Calculations on tetragonal (P42/nmc) ZrO2 with Lu on 6.25% of the cation sites and compensating vacancies on 1.56% of the O sites (clamped to the polar phase's (111) plane at 0% biaxial strain, in its own lowest orientation, one quasi-random Zr30Lu2O63 cell) with DFT-PBEsol (remark: not checked against measurements) yield a shortest axis of the pseudocubic unit cell of 5.077 Å, an intermediate pseudocubic lattice parameter of 5.086 Å and a longest edge of the pseudocubic cell of 5.178 Å.
Calculations on Si-doped t-ZrO2 (P42/nmc) with 3.12% cation substitution and 3.12% of O sites vacant, the vacancies left uncompensated (stress-free, one quasi-random Zr31SiO62 cell) with DFT (LDA) (remark: not checked against measurements) yield a shortest axis of the pseudocubic unit cell of 5.027 Å, an intermediate pseudocubic lattice parameter of 5.028 Å and a longest edge of the pseudocubic cell of 5.066 Å.
With DFT-PBEsol, we obtain for tetragonal (P42/nmc) HfO2 with Mg on 3.12% of the cation sites and compensating vacancies on 1.56% of the O sites (clamped to the polar phase's (111) plane at -3% biaxial strain, in its own lowest orientation, one quasi-random Hf31MgO63 cell) (remark: not checked against measurements; the tetragonal cell is distorted, and is tetragonal only on average) a shortest axis of the pseudocubic unit cell of 5.106 Å, an intermediate pseudocubic lattice parameter of 5.112 Å and a longest edge of the pseudocubic cell of 5.232 Å.
Calculations on tetragonal (P42/nmc) HfO2 with Sc on 12.5% of the cation sites and Nb on 12.5% of the cation sites (stress-free, one quasi-random Hf24Sc4Nb4O64 cell) with DFT-HSE06 (remark: not checked against measurements; the tetragonal cell is distorted, and is tetragonal only on average) yield a shortest axis of the pseudocubic unit cell of 5.049 Å, an intermediate pseudocubic lattice parameter of 5.060 Å and a longest edge of the pseudocubic cell of 5.224 Å.
Calculations on antipolar orthorhombic (Pbca) ZrO2 with Ce on 6.25% of the cation sites, with the dopants filling adjacent cation planes in turn, normal to the polar phase's c axis (stress-free, Zr30Ce2O64 cell) with r²SCAN+rVV10 yield a shortest axis of the pseudocubic unit cell of 5.063 Å, an intermediate pseudocubic lattice parameter of 5.107 Å and a longest edge of the pseudocubic cell of 5.278 Å.
With DFT (LDA), we obtain for O-deficient, Ba-doped monoclinic HfO2 (P21/c), 3.12% of cation sites holding Ba and 1.56% of O sites empty for charge neutrality (clamped to the polar phase's (111) plane at +2% biaxial strain, in its own lowest orientation, one quasi-random Hf31BaO63 cell) (remark: not checked against measurements) a shortest axis of the pseudocubic unit cell of 4.898 Å, an intermediate pseudocubic lattice parameter of 5.067 Å and a longest edge of the pseudocubic cell of 5.271 Å.
With DFT-r2SCAN, we obtain for antipolar orthorhombic (Pbca) Hf0.5Zr0.5O2 with Y on 6.25% of the cation sites and compensating vacancies on 1.56% of the O sites (clamped to the polar phase's (111) plane at +2% biaxial strain, in its own lowest orientation, one quasi-random Hf15Zr15Y2O63 cell) (remark: not checked against measurements) a shortest axis of the pseudocubic unit cell of 5.094 Å, an intermediate pseudocubic lattice parameter of 5.148 Å and a longest edge of the pseudocubic cell of 5.300 Å.
Calculations on Sc/Nb co-doped tetragonal Hf0.5Zr0.5O2 (P42/nmc) with 12.5% Sc and 12.5% Nb on the cation sites (stress-free, one quasi-random Hf12Zr12Sc4Nb4O64 cell) with DFT-HSE06 (remark: not checked against measurements; the tetragonal cell is distorted, and is tetragonal only on average) yield a shortest axis of the pseudocubic unit cell of 5.058 Å, an intermediate pseudocubic lattice parameter of 5.061 Å and a longest edge of the pseudocubic cell of 5.215 Å.
Calculations on t-Hf0.5Zr0.5O2 (P42/nmc) (clamped to the polar phase's (111) plane at +1% biaxial strain, in its own lowest orientation, one quasi-random Hf16Zr16O64 cell) with DFT-PBEsol (remark: not checked against measurements) yield a shortest axis of the pseudocubic unit cell of 5.070 Å, an intermediate pseudocubic lattice parameter of 5.071 Å and a longest edge of the pseudocubic cell of 5.198 Å.
Calculations on antipolar orthorhombic (Pbca) Hf0.5Zr0.5O2 with Sc on 6.25% of cation sites, compensating vacancies on 1.56% and uncompensated vacancies on 3.12% of O sites (stress-free, one quasi-random Hf15Zr15Sc2O61 cell) with DFT (LDA) (remark: not checked against measurements) yield a shortest axis of the pseudocubic unit cell of 4.973 Å, an intermediate pseudocubic lattice parameter of 5.000 Å and a longest edge of the pseudocubic cell of 5.183 Å.
With DFT-r2SCAN, we obtain for the monoclinic (P21/c) phase of ZrO2 doped with Si at 12.5% of cation sites in a planar arrangement filling adjacent cation layers in sequence, perpendicular to the polar phase's c axis (stress-free, Zr28Si4O64 cell) (remark: not checked against measurements; the monoclinic phase is strongly distorted) a shortest axis of the pseudocubic unit cell of 5.036 Å, an intermediate pseudocubic lattice parameter of 5.152 Å and a longest edge of the pseudocubic cell of 5.394 Å.
Calculations on monoclinic (P21/c) Hf0.5Zr0.5O2 with Al on 6.25% of the cation sites and compensating vacancies on 1.56% of the O sites (clamped to the polar phase's (001) plane at +2% biaxial strain, in its own lowest orientation, one quasi-random Hf15Zr15Al2O63 cell) with DFT-r2SCAN (remark: not checked against measurements) yield a shortest axis of the pseudocubic unit cell of 5.131 Å, an intermediate pseudocubic lattice parameter of 5.132 Å and a longest edge of the pseudocubic cell of 5.366 Å.